crystal	symmetry	case	theory	electron effective mass [electron masses]	lab value
Ag1 K5 O2 Se1	P4/mmm, #123	+2% strain along the [001] axis, no transverse cell relaxation	r2SCAN	0.63	-
ordered NaBa0.5Sr0.5BO3	Cm, #8	+2% biaxial strain parallel to (100), zero out-of-plane strain	HSE06	0.50	-
cadmium metasilicate	P2_1/c, #14	-	PBEsol	0.37	-
lead monosulfide	R3m, #160	-	rVV10	0.83	PbS (Fm-3m): electron mass = 0.1 m_e